HSE06 predicts that Ti on In's site next to interstitial O in bixbyite In2O3 (Ia-3) (charge +2, spin 1/2, on the In site with 6 O at a mean 2.19 Å, about C1 symmetry, nucleus: In with 6 O at 2.13 to 2.24 Å, 4.94 Å from the atom with the most spin) (remark: the isotropic part lacks core polarization) has a Fermi contact hyperfine parameter a of ¹¹⁵In of -5.38 MHz and a ¹¹⁵In dipolar hyperfine coupling T (A∥ = A<sub>iso</sub> + 2T) of 0.46 MHz.
r2SCAN+rVV10 predicts that SiMe2(NMe2)2 adsorbed on 4H-SiC(0001), with one H on each top Si atom (not dissociated, surface concentration 1.02E14 cm-2) (remark: not checked against measurements) has an adsorbate binding energy E<sub>b</sub> (more negative = stronger binding) of -0.41 eV.
r2SCAN+rVV10 on rev-vdW-DF2 geometries gives an ordered monolayer of the phosphonic acid C11H25O4P (R-PO(OH)2 → RPO3H* + H*, R = 11-hydroxyundecyl, H* on a surface anion) on clean AlN(10-10) (4.32 molecules per square nanometre, with 2 in the computational cell) (remark: this kind of calculation missed its lab check; such changes were mostly too negative; protons moved, so the layer isn't quite the equation's product; the molecules pull a cation off the surface, and may etch it) a ΔΦ (vacuum level shift, no band bending) of 0.06 eV.
PBEsol gives niobium cluster containing 2 atoms, supported on titanium(0001) (most stable configuration found, no reaction with the surface) (remark: the same calculation in r2SCAN+rVV10 missed its lab check; includes a change of the slab's own moment; the program warned about an electronic state; the slab's magnetism may be an artefact) a −E<sub>form</sub> per atom of the adsorbed cluster, relative to isolated adatoms (positive = stable) of 0.54 eV, a detachment energy of one atom to an isolated adatom of 1.07 eV, a formation energy per atom relative to the bulk metal of 1.05 eV and a cluster binding energy per atom with respect to atoms in vacuum (> 0 if bound) of 6.65 eV.
PBEsol on rescaled r2SCAN geometries predicts that one hydrogen atom introduced into the amorphous Ta<sub>50</sub>Si<sub>20</sub>N<sub>30</sub> structure (average over simulation cells, zero-point energy not included) (remark: not checked against measurements; for H in metallic glasses such barriers are mostly above the measured ones; a learned potential made the glass) has a permeability activation energy E<sub>Φ</sub> per atom referenced to H<sub>2</sub>(g) of 0.70 eV and an E<sub>a</sub>,diff of 1.03 eV.
r2SCAN ΔSCF on r2SCAN+rVV10 geometries predicts that a surface O atom (bonded to Ga, and to Zr of the adsorbate; 0.6 Å below the adsorbate-free surface's top heavy atom) beside the adsorbed product of the step O-H* + O-Zr(NMe2)3* → (O)2Zr(NMe2)2* + HNMe2 (earlier: Zr(NMe2)4 binds at O-H and loses NMe2 as HNMe2) on non-crystalline InGaZnO<sub>4</sub> carrying 6.9 OH per nm² of surface (adsorbate coverage of 0.86 per nm²) (remark: its lab check passed, but had no case like this; one small patch, and a learned potential made the glass; the surface is metastable, as it has a lower form; the product may have lower forms) has an O 1s core-level binding energy (CLBE, from the surface's pre-adsorption vacuum level, aligned to one measured peak) of 534.33 eV, a XPS chemical shift of O 1s from the substrate component of -0.22 eV, an initial-state term of ΔE<sub>B</sub>(O 1s) relative to the substrate line of -0.58 eV and a final-state term of ΔE<sub>B</sub>(O 1s) relative to the substrate peak of 0.36 eV.
r2SCAN+rVV10//rev-vdW-DF2 gives the surface reaction HCOOH_ads → COOH_ads + H_ads on Mo(321) with 2.7 × 10¹⁴ cm⁻² of preadsorbed CH<sub>2</sub>CHCH<sub>2</sub> (slab cell with a surface area of 1.11 nm²) (remark: not checked against measurements) a Δ<sub>r</sub>E for separately adsorbed species of -0.57 eV.
rev-vdW-DF2 gives the reaction 3 HfI4(g) + 4 NH3(g) → Hf3N4(s) + 12 HI(g) (remark: this method missed its lab check, putting depositions too far uphill) a reaction energy without zero-point or thermal corrections of 6.26 eV, a reaction Gibbs energy at 200 °C with all gaseous species at partial pressures of 1 bar of 2.20 eV, a reaction Gibbs energy at 300 °C with all gaseous species at partial pressures of 1 bar of 1.67 eV and a reaction Gibbs energy at 400 °C with all gaseous species at partial pressures of 1 bar of 1.13 eV.
PBEsol predicts that (0001) cleavage with Pt replacing Co atoms at the fracture plane in cobalt (P6<sub>3</sub>/mmc, No. 194) (platinum sheet concentration 4.78/nm², equivalent to 1 in every 4 primitive planar cells, neutral supercell, split at an interlayer distance of 1.98 Å) (remark: not checked against measurements) has a change in work of separation per Pt solute atom vs. the undoped crystal, without surface relaxation of -0.54 eV, an ideal cleavage strength (rigid separation) of 34.4 GPa and a relative change in maximum cleavage stress compared with the pristine crystal of -5.3 %.
HSE06 gives migration of the Pt interstitial in c-boron nitride (path: the lowest for long-range travel, charge 0) (remark: not checked against measurements) a lowest principal value of the elastic dipole difference, saddle point minus orientation-averaged ground state (positive = expansive) of -7.1 eV, a second-largest eigenvalue of the migration dipole tensor P<sub>sad</sub> − ⟨P<sub>gs</sub>⟩, ground state averaged over its orientations, positive sign for dilation of -3.3 eV and a maximum eigenvalue of the elastic dipole difference P<sub>saddle</sub> − ⟨P<sub>gs</sub>⟩, with ⟨ ⟩ the average over orientations (positive = expansive) of 2.0 eV.
PBEsol gives the band of the O-H stretch of OH bonded to Si (one mode per cell) at the reacting site after the step O-HfI3* + H2S → O-HfI2(SH)* + HI (earlier: HfI4 binds at O-H and loses I as HI) on α-cristobalite SiO2(101) with 4.9 single silanols per nm² (1.6 nm² cell) (remark: the product may have lower forms) an average interatomic distance in the bonds that stretch of 0.977 angstrom.
HSE06 gives O vacancy in amorphous In–Zn–O with a cation ratio In:Zn of 1:3 (model 1 (153 atoms/cell)) (remark: a learned potential made the glass; not checked against measurements; corrected for the glass's own relaxation) a long-range diffusion barrier relative to the most stable site, q = +2 of 1.51 eV.
optB88-vdW//rev-vdW-DF2 gives the conversion of adsorbed MoO(NH<sub>3</sub>)Cl<sub>4</sub> to adsorbed MoO(HCl)(NH<sub>2</sub>)Cl<sub>3</sub> on Mo/N-terminated β-Mo<sub>2</sub>N(001) (remark: this method puts whole depositions too far uphill) a Δ<sub>r</sub>E for separately adsorbed species of 1.63 eV.
rev-vdW-DF2 with HSE06 band edges predicts that a W-for-Ga substitution (WGa) in GaAlSb<sub>2</sub> (P-4m2, No. 115) (chemically ordered alloy, elemental reservoirs (Δμ<sub>i</sub> = 0 for all species)) (remark: not checked against measurements) has a formation energy (E<sub>F</sub> = E<sub>g</sub>/2) of 4.10 eV and an energetically most favorable charge state, Fermi level halfway between VBM and CBM of 1 e.
r2SCAN gives antipolar o-ZrO<sub>2</sub> (Pbca) with 12.5% La cation substitution compensated by 3.12% vacancies on the O sublattice (epitaxially strained to the (001) plane of the polar phase at 0% biaxial strain, in its own lowest-energy orientation, single Zr<sub>28</sub>La<sub>4</sub>O<sub>62</sub> SQS) (remark: not checked against measurements) a short lattice constant of the pseudocubic cell of 5.150 angstrom, an intermediate pseudocubic lattice parameter of 5.194 angstrom and a longest edge of the pseudocubic cell of 5.296 angstrom.
HSE06 gives the Mg-Si pair (MgAl–SiAl) in theta-aluminum oxide (C2/m, No. 12) (charge +1, spin 1/2, on the Al site with 4 O at a mean 1.77 Å and the Al site with 6 O at a mean 1.93 Å, about C1 symmetry, nucleus: O with 2 Al at 1.83 to 1.96 Å and 1 Mg at 2.12 Å, with the most spin) (remark: HSE06, which gave the structure, may spread the hole too far) a smallest-magnitude principal value of the ¹⁷O hyperfine tensor of 70.7 MHz, a ¹⁷O HFC principal value A<sub>ii</sub> (second largest in magnitude) of 71.1 MHz, a principal component of A(¹⁷O) with the largest absolute value of -292 MHz and a core correction A<sub>1c</sub> to the ¹⁷O Fermi-contact hyperfine coupling of 101 MHz.
G0W0@ωB97X-D3(BJ)//ωB97X-D3(BJ) gives gaseous AsS2 (name: arsenic disulfide) (remark: not checked against measurements) an IE of occupied level 7, numbered from the top with degenerate levels merged of 13.4 eV, an IE of occupied level 8, numbered from the top with degenerate levels merged of 16.9 eV, an IE of occupied level 9, numbered from the top with degenerate levels merged of 17.5 eV, an IE of occupied level 10, numbered from the top with degenerate levels merged of 21.6 eV, an IE of occupied level 11, numbered from the top with degenerate levels merged of 22.1 eV and an IE of occupied level 12, numbered from the top with degenerate levels merged of 24.0 eV.
r2SCAN gives an O atom (bonded to 2 In and 2 Zn; 3.42 Å from the defect) at an O vacancy holding two H (charge +2; as one H on metal and a hydroxyl; the missing O was bonded to 1 In and 2 Zn; nearest metals Zn at 1.7 Å, In at 2.1 Å, Zn at 2.5 Å, In at 3.4 Å and In at 3.5 Å) in amorphous In-Zn oxide (In:Zn = 2:1) (remark: not checked against measurements; a learned potential made the glass; without the cell's charged background, about 0.2 eV higher per unit of positive charge; with the core hole its sign may differ) a ΔE<sub>B</sub>(O 1s, initial state) with respect to the pristine-film O average of 0.47 eV and an O 1s binding energy shift in the initial-state approximation, relative to the same atom without the defect of 0.11 eV.
r2SCAN gives the Mo-C pair (Mo on Ru's site and interstitial C) in Ru (P63/mmc) (96-site supercell, 2.06 Å apart, sharing 4 host neighbours, C beside 5 Ru) (remark: not checked against measurements) a pair binding energy (positive when binding is favorable) of 0.206 eV.
r2SCAN+rVV10 predicts that the reaction Si-O + H2 → Si-H + H-O of one molecule with one Si-O bond in a-Al<sub>2</sub>SiO<sub>5</sub> (single site picked for low TS energy, d(Si–O) = 1.57 Å, attacked Si coordination 4 O, leaving O coordination 1 Si + 1 Al, ∠Si–O–Al = 147°) (remark: a learned potential made the glass; the attacked bond doesn't fully break) has a zero-point contribution to the energy of reaction (referenced to the isolated molecule and pristine glass) of 0.25 eV.
rev-vdW-DF2 predicts that the Al(C<sub>2</sub>H<sub>5</sub>)<sub>2</sub>–Cl bond-breaking step Al(C<sub>2</sub>H<sub>5</sub>)<sub>2</sub>Cl* → Al(C<sub>2</sub>H<sub>5</sub>)<sub>2</sub>* + Cl* on Al-terminated D023-ZrAl<sub>3</sub>(110) (remark: a reactant or product has no intact minimum) has a stretched Al-Cl bond length in the TS geometry (bond breaking) of 3.13 angstrom, an absolute value of the transition-state imaginary frequency, frozen slab of 59 cm^-1, a Q<sub>ads</sub>^TS (Bader, net) of -1.30 e and a ZPE difference between transition state and initial state of -0.01 eV.
RPBE predicts that Ti at the Σ9 (114)[1-10] symmetric tilt grain boundary in bcc W (1.17 solute atoms per nm²) (remark: the same calculation in r2SCAN missed its lab check) has a lowest segregation energy E<sub>seg</sub>,min with respect to the most stable solute site in bulk W (negative if bound) of -0.44 eV.
LDA predicts that a parallel bilayer of MgI2 midway between AbC AbC and AbC BcA stacking (atomic planes listed from the bottom, A/B/C for anions and a/b/c for cations) (remark: not checked against measurements) has a total energy referenced to the AbC AbC stacking order of 16.17 meV per unit cell and a van der Waals gap (distance between facing atomic planes) of 3.528 angstrom.
DD-r2SCAN predicts that an Ir-for-Ti substitution (IrTi) in rutile titanium dioxide (net spin moment: 1 μB for charge 0, 0 μB for charge -1) (remark: depends on the cell's size) has a transition level ε(0/-1) measured from the VBM of 1.94 eV and a transition level ε(0/-1) measured down from the CBM of 1.53 eV.